With r2SCAN+rVV10, we obtain for Si-site Sn (Sn_Si) in CuO₃Si (Pmma) (dopant: Sn, 12.5%) (remark: not the ground state) an a-axis lattice constant of 8.312 Å, a unit-cell parameter b of 2.872 Å, a unit-cell parameter c of 4.765 Å, a mean distance between the dopant and its 4 nearest neighbours of 1.945 Å and an atomic volume change ΔΩ/Ω0 of 1.524 %.